Simulation summary

Formula, Case, Theory, Remark, "Energy difference from the polar Pca2_1 film, E − E_film(Pca2_1) [meV per formula unit]"
antipolar orthorhombic (Pbca) ZrO2 with Sc on 6.25% of the cation sites and compensating vacancies on 1.56% of the O sites, "clamped to the polar phase's (111) plane at -3% biaxial strain, in its own lowest orientation, one quasi-random Zr30Sc2O63 cell", r2SCAN+rVV10, not checked against measurements, -17.3
"antipolar orthorhombic (Pbca) ZrO₂ doped with 3.12 cat.% Ba, charge-compensated by oxygen vacancies on 1.56% of the O sites", "εxx = εyy = -3% referred to the polar phase's (111) plane, this phase's own lowest-energy orientation, one SQS realization, Zr₃₁BaO₆₃", DFT-PBEsol, not checked against measurements, -30.0
monoclinic Hf₀.₅Zr₀.₅O₂ (P21/c), "εxx = εyy = 0% referred to the polar phase's (001) plane, this phase's own lowest-energy orientation, one SQS realization, Hf₁₆Zr₁₆O₆₄", DFT-r2SCAN, not checked against measurements, -48.2
Ce-doped tetragonal Hf₀.₅Zr₀.₅O₂ (P42/nmc) with 6.25% of the cation sites substituted, "εxx = εyy = -1% referred to the polar phase's (111) plane, this phase's own lowest-energy orientation, one SQS realization, Hf₁₅Zr₁₅Ce₂O₆₄", DFT (LDA), the same calculation in r2SCAN+rVV10 missed its lab check, 20.2
polar orthorhombic ZrO₂ with Ce substituting for 6.25% of the cations, "εxx = εyy = +1% referred to the polar phase's (001) plane, this phase's own lowest-energy orientation, one SQS realization, Zr₃₀Ce₂O₆₄", DFT (LDA), not checked against measurements, -3.6
monoclinic HfO₂ (P21/c), "lattice-matched to the polar phase's (001) plane under 0% biaxial strain, in its own preferred orientation by energy", r2SCAN+rVV10, not checked against measurements, -38.9
Mg-doped monoclinic ZrO₂ (P21/c) with Mg on 3.12% of cation sites and charge-compensating vacancies on 1.56% of O sites, "εxx = εyy = -2% referred to the polar phase's (001) plane, this phase's own lowest-energy orientation, one SQS realization, Zr₃₁MgO₆₃", DFT-PBEsol, not checked against measurements, -38.3
La-doped monoclinic Hf₀.₅Zr₀.₅O₂ (P21/c) with La on 6.25% of cation sites and charge-compensating vacancies on 1.56% of O sites, "εxx = εyy = +2% referred to the polar phase's (111) plane, this phase's own lowest-energy orientation, one SQS realization, Hf₁₅Zr₁₅La₂O₆₃", DFT (LDA), not checked against measurements, -4.2